First-principles data

We ran harmonic transition-state theory on RPBE//rev-vdW-DF2 on the reaction Ir(MeCp)(cod)* → Ir(cyclo[C(CH2)CHCHCHCH])(cod)* + H* on Ir(211) precovered with 7.7 NH per nm² (1.82 nm² cell, cod: 1,5-cyclooctadiene) (remark: may be too fast, as any rise to the separated fragments isn't counted; the reactant is unbound in this method, so this means little) and found that its log10 of the forward rate constant in s⁻¹ (200 °C) is -1.0, its log10 of the forward rate constant in s⁻¹ (300 °C) is 1.4 and its log10 of the forward rate constant in s⁻¹ (400 °C) is 3.1.
We ran harmonic transition-state theory on rev-vdW-DF2 on the Rh(111) surface step N₂O(a) → N₂(a) + O(a) (1.9 MeCp/nm² preadsorbed) (A = 1.57 nm²) (remark: this method missed its lab check on clean surfaces' barriers) and found that its log10 of the forward rate constant in s⁻¹ (200 °C) is 12.5, its log10 of the forward rate constant in s⁻¹ (300 °C) is 12.6, its log10 of the forward rate constant in s⁻¹ (400 °C) is 12.8, its log10 of the backward rate constant in s⁻¹ (300 °C, per site at unit coverages) is -7.9 and its log10 of the reaction probability per collision from the gas (300 °C, if the layer doesn't block it) is 0.0.